Simulation summary

With GGA-PBEsol, we obtain for GaAlNP (space group Pmm2, orthorhombic) a longest Ga–neighbour distance in the first coordination sphere of 2.270 Å.

Calculations on In3GaP2As2 (space group Cm, monoclinic) (ε_biax = -1% in the (001) plane) with GGA-PBE yield a longest Ga–neighbour distance in the first coordination sphere of 2.479 Å and a (001) out-of-plane strain of 0.825 %.

Calculations on In6GaAlN8 (space group Pm) (at 12 GPa) with GGA-PBE yield a longest Ga–neighbour distance in the first coordination sphere of 2.070 Å and a relative volume change of -7.399 %.

Calculations on Ga2AlSb3 (space group Imm2, orthorhombic) (ε_biax = +1.2% in the (001) plane) with GGA-PBE yield a longest Ga–neighbour distance in the first coordination sphere of 2.706 Å and a (001) out-of-plane strain of -1.070 %.

With r²SCAN, we obtain for InGa2Al2As5 (space group Cm, monoclinic) (ε_biax = -1% in the (001) plane) a longest Ga–neighbour distance in the first coordination sphere of 2.463 Å and a (001) out-of-plane strain of 0.766 %.

Calculations on Hf2Au3Ga3 (space group Amm2, orthorhombic) with GGA-PBEsol yield a longest Ga–neighbour distance in the first coordination sphere of 3.125 Å.

Calculations on InGaAsP (space group Cm, monoclinic) (ε_biax = -1% in the (010) plane) with GGA-PBEsol yield a longest Ga–neighbour distance in the first coordination sphere of 2.495 Å and a (010) out-of-plane strain of 0.686 %.

Calculations on Zn2GaAl3O8 (space group Cm, monoclinic) (ε_biax = +2.4% in the (100) plane) with GGA-PBEsol yield a longest Ga–neighbour distance in the first coordination sphere of 1.998 Å and a (100) out-of-plane strain of -1.642 %.

Calculations on Ga4Al2SbPAs4 (space group C2, monoclinic) (ε_biax = +1% in the (001) plane) with GGA-PBEsol yield a longest Ga–neighbour distance in the first coordination sphere of 2.592 Å and a (001) out-of-plane strain of -0.948 %.

Calculations on In3GaP4 (space group Amm2, orthorhombic) (ε_biax = -1.5% in the (001) plane) with GGA-PBEsol yield a longest Ga–neighbour distance in the first coordination sphere of 2.418 Å and a (001) out-of-plane strain of 1.579 %.

Calculations on InGa2P3 (space group Imm2) (+2% biaxial strain in the (001) plane) with GGA-PBEsol yield a longest Ga–neighbour distance in the first coordination sphere of 2.394 Å and a (001) out-of-plane strain of -1.949 %.

Calculations on Fe2GaP (space group P2_1, monoclinic) (ε_biax = +3% in the (001) plane) with GGA-PBEsol yield a longest Ga–neighbour distance in the first coordination sphere of 2.881 Å and a (001) out-of-plane strain of -2.525 %.

With GGA-PBEsol, we obtain for In2GaN3 (space group Pm, monoclinic) (-2.4% [010] uniaxial strain) a longest Ga–neighbour distance in the first coordination sphere of 1.992 Å and an average strain perpendicular to the loading direction of 0.683 %.

With GGA-PBEsol, we obtain for GaAlSb2 (space group Pm) (-1.6% uniaxial strain along [010]) a longest Ga–neighbour distance in the first coordination sphere of 2.656 Å and an average strain perpendicular to the loading direction of 0.399 %.

Calculations on LaPdGa2 (space group Cmmm) with GGA-PBE yield a longest Ga–neighbour distance in the first coordination sphere of 2.601 Å.

With GGA-PBEsol, we obtain for GaAlO3 (space group Cm, monoclinic) (under an applied pressure of 1.5 GPa) a longest Ga–neighbour distance in the first coordination sphere of 2.075 Å and a relative volume change of -0.814 %.